Compound	Space group	Case	Theory	Remark	Result
CH3C(C)CH on Ir(111)	-	-	rev-vdW-DF2	-	shortest adsorbate-to-substrate C–Ir bond distance 1.98 Å; longest intra-adsorbate C-C bond length 1.50 Å; length of the C–H bond in the adsorbed state 1.10 Å
2.9 HF/nm² adsorbed on fluorinated α-Al2O3(0001) with an initial bridging-F coverage of 15.3 nm⁻²	-	removal of one surface atom as H2O(g), 1.37 nm² cell	rev-vdW-DF2//r2SCAN+rVV10	not checked against measurements; a rebuilt layer, which a real surface needn't reach; an upper bound	ΔE_removal at the most favorable site found, with any ligands drawn from the surface 1.39 eV
α-quartz silica	-	substitutional Ir on the Si site (IrSi), in its lowest form at each charge	hybrid DFT (HSE06)	not checked against measurements	(+/0) CTL above the VBM 2.11 eV; pressure coefficient of the (+1/0) transition level relative to the valence band maximum 212 meV/GPa; pressure coefficient of the energy separation from the (+1/0) level up to the CBM -107 meV/GPa
pre-reactive complex in the gas-phase reaction of MoOCl4 with Si(OOH)(OSiH3)3 to form MoO(OOSi(OSiH3)3)Cl3 and HCl	-	singlet; second reactant: a molecular model of a hydroperoxide; surface modeled: silica	ωB97X-D3(BJ)	-	Mo-Cl bond length (bond that breaks during the reaction) 2.31 Å; bond order (Mayer) of the Mo–Cl bond broken on going from reactants to products 1.03; H-O bond length (bond that breaks during the reaction) 0.97 Å; bond order (Mayer) of the H–O bond broken on going from reactants to products 0.94; r_Mo–O (bond formed during the reaction) 2.51 Å; MBO of the Mo–O bond that forms in the reaction 0.18
unsupported 6-cation-layer (100) slab cleaved from ferroelectric o-HfO2 (Pca21)	-	polar axis c, with 1 HF taken up on each face per 25 Å² cell	r2SCAN+rVV10	not checked against measurements	cation layer 1 effective coordination number (layers numbered from the surface, mean of top and bottom) 6.2; cation layer 2 effective coordination number (layers numbered from the surface, mean of top and bottom) 6.7; cation layer 3 effective coordination number (layers numbered from the surface, mean of top and bottom) 6.8
gaseous Si(SiH3)F2⁻	-	singlet, anion of: difluoro(silyl)silicon	ωB97X-D3(BJ)	-	zero-point energy 0.773 eV; lowest vibrational frequency in the harmonic approximation 95 cm-1; harmonic wavenumber of the highest-frequency mode 2104 cm-1
gaseous B(CH2Ph)Cl2⁺	-	doublet, cation of: (benzyl)dichloroborane	ωB97X-D3(BJ)	-	zero-point energy 3.403 eV
amorphous ternary oxide containing indium and zinc in a mole ratio of 1 to 1	-	In atom (bonded to 5 O; 3.62 Å from the defect) at an O vacancy holding one H (charge +1; as H on metal; the missing O was bonded to 1 In and 3 Zn; nearest metals Zn at 1.9 Å, Zn at 2.0 Å, Zn at 2.2 Å, In at 2.4 Å and Zn at 3.0 Å)	DFT (r2SCAN)	such values missed their lab check, which had only other elements; a learned potential made the glass	¹¹⁵In NMR quadrupolar coupling parameter C_Q -312 MHz; asymmetry parameter η of the electric field gradient tensor 0.15
lithium barium magnesium silicide Li2BaMg2Si2	R-3m	r2SCAN structure	r2SCAN + Boltzmann transport with a constant relaxation time	this method missed its lab check on Hall coefficients for a constant mean free path; its Fermi surface is small, so slight doping could change this greatly; it has a gap, or nearly one, in some functional, so may be no metal	initial slope dρ_H/dB of the ordinary Hall resistivity for B ∥ a at 295 K (negative if electron-like) -137 ×10⁻¹⁰ m³/C; low-field ordinary R_H (295 K, H ∥ c) 110 ×10⁻¹⁰ m³/C; ordinary R_H at 295 K (low-field limit, directional average, negative if electron-like) -54.9 ×10⁻¹⁰ m³/C
zinc blende GaN with Zn on 2.08% of the cation sites and O on 2.08% of the anion sites	-	stress-free, one quasi-random Ga47ZnN47O cell	r2SCAN+rVV10	not checked against measurements	a 4.491 Å
amorphous InGaZnO4 quenched at 270 K/ps	-	O atom (bonded to 2 In, 1 Ga and 1 Zn; to 1 In, 1 Ga and 2 Zn without the defect; 3.54 Å from the defect) at an O vacancy (charge +2; the missing O was bonded to 2 In and 2 Zn; nearest metals In at 2.2 Å, In at 2.4 Å, Zn at 2.7 Å, Zn at 2.9 Å and Zn at 3.1 Å)	DFT (r2SCAN)	not checked against measurements; a learned potential made the glass; without the cell's charged background, about 0.2 eV higher per unit of positive charge; with the core hole its sign may differ	initial-state O 1s core-level binding energy shift relative to the O average in the defect-free film 0.15 eV; initial-state O 1s core-level binding energy shift relative to the same atom in the defect-free structure 0.12 eV
the reaction SiO* → O* + Si* on Si-terminated tetragonal MoSi2(112)	-	-	optB88-vdW//rev-vdW-DF2	the same calculation in rev-vdW-DF2 missed its lab check; the surface itself rearranges	activation energy (E_a) relative to the adsorbed reactant state 0.76 eV
reaction Ru(EtCp)(dmpd)* → Ru(dmpd)* + (EtCp)* on Ru(0001) precovered with 3.8 NH per nm²	-	1.59 nm² cell, dmpd: 2,4-dimethylpentadienyl	RPBE//rev-vdW-DF2	any barrier to entering the layer is left out; the saddle is mainly another motion than the bond's breaking	apparent activation barrier, referenced to the gas-phase reactant 2.48 eV
the gas-phase dissociative electron attachment e⁻ + Te(SiH3) → Te⁻ + SiH3	-	-	r2SCAN-D4//ωB97X-D3(BJ)	not checked against measurements	minimum energy thermochemically required for the reaction at 0 K 0.67 eV
the reaction CC(C)NH2* → CCNH2* + C* on Co(0001)	-	-	harmonic transition-state theory on optB88-vdW//rev-vdW-DF2	the same calculation in rev-vdW-DF2 missed its lab check on barriers	log10(k_f/s⁻¹) at 200 °C 1.8; log10(k_f/s⁻¹) at 300 °C 3.9; log10(k_f/s⁻¹) at 400 °C 5.3; 300 °C reverse rate constant per site at unit coverages, log10(k/s⁻¹) 5.8
an adlayer of NH2 on Ni/Si-terminated NiSi(010) (axes b < a < c)	-	1.16 nm² cell	r2SCAN+rVV10//rev-vdW-DF2	not checked against measurements	mean formation energy per adsorbate at 0.9 per nm², against NH3(g) and H2(g) -1.10 eV; mean formation energy per adsorbate at 3.5 per nm², against NH3(g) and H2(g) -1.10 eV; mean formation energy per adsorbate at 5.2 per nm², against NH3(g) and H2(g) -1.06 eV; mean formation energy per adsorbate at 6.9 per nm², against NH3(g) and H2(g) -0.98 eV; mean formation energy per adsorbate at 7.8 per nm², against NH3(g) and H2(g) -0.86 eV
the gas-phase reaction [Al(OH)3]2 → 2 Al(OH)3	-	-	a collision-limit estimate on ωB97M-V//PBE0-D3(BJ)	not checked against measurements	upper limit of log10 k∞ (k∞ in s⁻¹) at 200 °C -8.4; upper limit of log10 k∞ (k∞ in s⁻¹) at 300 °C -3.7; upper limit of log10 k∞ (k∞ in s⁻¹) at 400 °C -0.5
gaseous ZnHI	-	name: hydridoiodozinc	ωB97M-V without VV10//ωB97X-D3(BJ)	not checked against measurements	average static electronic dipole polarizability 9.15 Å^3
reaction Al(NCO)3⁺(g) → Al(NCO)2(g) + NCO⁺(g)	-	-	ωB97M-V//ωB97X-D3(BJ)	not checked against measurements	dissociation energy at 0 K 6.19 eV
aqueous-phase HF2⁻ attack cleaving the Si–O linkage of a Si(OH)3-OAs(OH)2 cluster representing arsenic-doped oxide	-	3 further explicit waters, etchant at 1 mol/L, associative path	ωB97M-V/SMD//B3LYP-D4	this method missed its lab check	electronic complexation energy (reactant complex minus separated reactants) -59.9 kJ mol⁻¹; electronic energy of the first saddle point (Si–F bond making with H transfer) relative to the separated-reactant asymptote -19.8 kJ mol⁻¹; E_el(INT1, adduct) − E_el(separated reactants) -49.7 kJ mol⁻¹; electronic energy of TS2 (H transfer) relative to the separated reactants -42.4 kJ mol⁻¹; relative electronic energy of the second intermediate (adduct, separated reactants set to zero) -45.8 kJ mol⁻¹; third-step (Si–O bond scission) transition-state electronic energy relative to the reactants at infinite separation -42.8 kJ mol⁻¹
β-silicon carbide	-	Na interstitial (Na_i), charge +1, no free-carrier scattering, 1e20 defects/cm³	PBEsol (partly with r2SCAN force constants) + T-matrix and Boltzmann transport	the same calculation in r2SCAN missed its lab check on dopants that give free carriers; the defect's scattering is probably a little low; may not be converged in the phonon mesh	thermal conductivity (lattice part, 200 K) 402 W/(m·K); thermal conductivity (lattice part, 400 K) 190 W/(m·K); thermal conductivity (lattice part, 600 K) 130 W/(m·K)
sublimation 1/2 In2(C7H17N2O)2(Me)4(s) → InC9H23N2O(g) (C7H17N2O has SMILES CN(C)CC([O-])CN(C)C)	-	molecular crystal, space group P-1, 1 formula unit per primitive cell, an ordered model of a disordered crystal	rev-vdW-DF2	this method missed its lab check on differences between like compounds; this functional's sublimation energies depend on the pseudopotentials	energy of sublimation in the static-lattice approximation 154.6 kJ mol⁻¹; subl. enthalpy (298 K) 150.1 kJ mol⁻¹
antipolar orthorhombic (Pbca) HfO2 with Ce on 3.12% of the cation sites	-	stress-free, one quasi-random Hf31CeO64 cell	DFT (r2SCAN)	-	shortest pseudocubic lattice parameter 5.022 Å; intermediate pseudocubic lattice parameter 5.076 Å; largest of the three pseudocubic cell lengths 5.239 Å
bare wurtzite ZnO(10-10)	-	C atom (in C9H24HfN3; bonded to 2 H, N and C; one of 3 alike) of the adsorbed product of the step Hf(NEtMe)4 → Hf(NEtMe)3* + NEtMe*, coverage 0.75 per nm²	r2SCAN on r2SCAN+rVV10 geometries	the product may have lower forms	ground-state QTAIM charge of C 0.34 e; q_Bader(C) with the core hole (hole charge included) -0.78 e; extra electrons in the adsorbate's Bader volumes with the core hole relative to the ground state (overestimate of charge transfer) 0.19; difference between the highest and lowest initial-state C 1s shifts of like atoms 0.17 eV